Computed values

When the (Li_{Ga}–Fe_{Ga}) defect complex in β-Ga2O3 (#12) (charge 0, spin 5/2, on the Ga site with 4 O at a mean 1.84 Å and the Ga site with 6 O at a mean 2.00 Å, about C1 symmetry, nucleus: O with 2 Ga at 1.85 to 1.97 Å and 1 Fe at 1.93 Å, 1.93 Å from the atom with the most spin) is calculated with r2SCAN on HSE06 geometries (remark: in a test radical the isotropic part was over 25% off the all-electron value), the isotropic ¹⁷O hyperfine coupling a is -12.3 MHz and the axial ¹⁷O hyperfine coupling b (A∥ = a + 2b) is -1.20 MHz. We ran DD-PBE0 on HSE06 geometries on the (Mg_{Si}–Mg_{Si}) defect complex in alpha-quartz SiO2 (charge -1, spin 1/2, about C1 symmetry, nucleus: O with 1 Si at 1.56 Å and 1 Mg at 1.88 Å, 2.49 Å from the atom with the most spin) and found that its isotropic ¹⁷O hyperfine coupling a is -13.7 MHz, its axial ¹⁷O hyperfine coupling b (A∥ = a + 2b) is -4.64 MHz, its quadrupole coupling eQVzz/h of ¹⁷O is -2.33 MHz and its net spin on the atom (in its Voronoi cell) is 0.024 electrons. We ran DD-PBE0 on HSE06 geometries on the Ir_{Zr} defect in m-ZrO2 (charge 0, spin 1/2, about C1 symmetry, nucleus: O with 3 Zr at 2.08 to 2.15 Å, 2.77 Å from the atom with the most spin) and found that its isotropic ¹⁷O hyperfine coupling a is -16.1 MHz, its axial ¹⁷O hyperfine coupling b (A∥ = a + 2b) is -6.41 MHz, its quadrupole coupling eQVzz/h of ¹⁷O is 1.39 MHz and its net spin on the atom (in its Voronoi cell) is 0.042 electrons. We ran PBEsol on HSE06 geometries on the (Ta_{Hf}–S_{O}) defect complex in monoclinic HfO2 (#14) (charge -1, spin 1, on the O site with 3 Hf at a mean 2.08 Å, about C1 symmetry, nucleus: O with 3 Hf at 2.13 to 2.18 Å and 1 Ta at 2.19 Å, 2.19 Å from the atom with the most spin) and found that its isotropic ¹⁷O hyperfine coupling a is 0.61 MHz, its axial ¹⁷O hyperfine coupling b (A∥ = a + 2b) is 2.28 MHz, its quadrupole coupling eQVzz/h of ¹⁷O is 0.71 MHz and its net spin on the atom (in its Voronoi cell) is 0.083 electrons. We ran r2SCAN on HSE06 geometries on the Rh_{Hf} defect in HfZrO4 (#7) (polar orthorhombic phase, Hf and Zr in alternate (001) planes, charge +1, spin 1, about C1 symmetry, nucleus: O with 1 Rh at 1.95 Å, 1 Hf at 2.07 Å and 1 Zr at 2.22 Å, 1.95 Å from the atom with the most spin) (remark: in a test radical the isotropic part was over 25% off the all-electron value) and found that its isotropic ¹⁷O hyperfine coupling a is -6.39 MHz and its axial ¹⁷O hyperfine coupling b (A∥ = a + 2b) is -6.47 MHz. We ran DD-PBE0 on HSE06 geometries on the (Zn_{In}–Ge_{In}) defect complex in cubic In2O3 (charge +1, spin 1/2, on the In site with 6 O at a mean 2.18 Å and the In site with 6 O at a mean 2.19 Å, about C1 symmetry, nucleus: O with 1 Zn at 2.19 Å and 3 In at 2.26 to 2.43 Å, with the most spin) (remark: a lower, rearranged state exists) and found that its isotropic ¹⁷O hyperfine coupling a is -46.4 MHz, its axial ¹⁷O hyperfine coupling b (A∥ = a + 2b) is -101 MHz, its quadrupole coupling eQVzz/h of ¹⁷O is -11.9 MHz and its net spin on the atom (in its Voronoi cell) is 0.662 electrons. We ran PBEsol on HSE06 geometries on the (O_{i}–Si_{Al}) defect complex in alpha-Al2O3 (charge 0, spin 1/2, about C1 symmetry, nucleus: O with 3 Al at 1.85 to 2.16 Å and 2 O at 1.89 to 2.08 Å, part of the defect and with the most spin) (remark: this charge is never the stable one) and found that its isotropic ¹⁷O hyperfine coupling a is -57.8 MHz, its axial ¹⁷O hyperfine coupling b (A∥ = a + 2b) is -78.5 MHz, its quadrupole coupling eQVzz/h of ¹⁷O is -6.42 MHz and its net spin on the atom (in its Voronoi cell) is 0.456 electrons. We ran r2SCAN on HSE06 geometries on Co on Ti's site in rutile TiO2 (P42/mnm) (charge +2, spin 3/2, about Cs symmetry, nucleus: O with 3 Ti at 1.91 to 2.01 Å, 4.36 Å from the atom with the most spin, mean of 2 alike) (remark: a lower, rearranged state exists; in a test radical the isotropic part was over 25% off the all-electron value) and found that its isotropic ¹⁷O hyperfine coupling a is -1.35 MHz and its axial ¹⁷O hyperfine coupling b (A∥ = a + 2b) is -1.21 MHz. When the (H_{i}–La_{Hf}) defect complex in hafnon (HfSiO4) (charge +1, spin 1/2, about C1 symmetry, nucleus: O with 1 Si at 1.60 Å, 1 Hf at 2.12 Å and 1 La at 2.40 Å, 2.41 Å from the atom with the most spin) is calculated with DD-PBE0 on HSE06 geometries (remark: the defect's images may have set the spin's place), the isotropic ¹⁷O hyperfine coupling a is -5.75 MHz, the axial ¹⁷O hyperfine coupling b (A∥ = a + 2b) is -14.2 MHz, the quadrupole coupling eQVzz/h of ¹⁷O is 3.42 MHz and the net spin on the atom (in its Voronoi cell) is 0.077 electrons. When N on O's site next to Na on Mg's site in MgO (Fm-3m) (charge 0, spin 1, about C2v symmetry, nucleus: O with 6 Mg at 2.09 to 2.15 Å, 2.92 Å from the atom with the most spin, mean of 2 alike) is calculated with hybrid DFT (HSE06), the isotropic ¹⁷O hyperfine coupling a is -4.31 MHz, the axial ¹⁷O hyperfine coupling b (A∥ = a + 2b) is -4.74 MHz, the quadrupole coupling eQVzz/h of ¹⁷O is -1.08 MHz, the field-gradient asymmetry η is 0.52, the net spin on the atom (in its Voronoi cell) is 0.051 electrons and the net s spin on the atom (in its PAW sphere) is 0.002 electrons. When Cr on Ti's site in tetragonal SrTiO3 (I4/mcm) (charge 0, spin 1, about C1 symmetry, nucleus: O with 1 Cr at 1.80 Å, 1 Ti at 2.14 Å and 4 Sr at 2.71 to 2.80 Å, 1.8 Å from the atom with the most spin) is calculated with hybrid DFT (HSE06) (remark: some of the distortion may be the host's own), the isotropic ¹⁷O hyperfine coupling a is 2.88 MHz, the axial ¹⁷O hyperfine coupling b (A∥ = a + 2b) is -7.11 MHz, the quadrupole coupling eQVzz/h of ¹⁷O is 3.41 MHz, the field-gradient asymmetry η is 0.74, the net spin on the atom (in its Voronoi cell) is -0.015 electrons and the net s spin on the atom (in its PAW sphere) is -0.001 electrons. When the Os_{Zn} defect in wurtzite ZnO (charge +3, spin 1/2, about Cs symmetry, nucleus: O with 1 Os at 1.79 Å and 2 Zn at 2.16 Å, 1.79 Å from the atom with the most spin) is calculated with hybrid DFT (HSE06), the isotropic ¹⁷O hyperfine coupling a is -11.5 MHz, the axial ¹⁷O hyperfine coupling b (A∥ = a + 2b) is -24.8 MHz, the quadrupole coupling eQVzz/h of ¹⁷O is 4.27 MHz, the field-gradient asymmetry η is 0.73, the net spin on the atom (in its Voronoi cell) is 0.138 electrons and the net s spin on the atom (in its PAW sphere) is 0.002 electrons.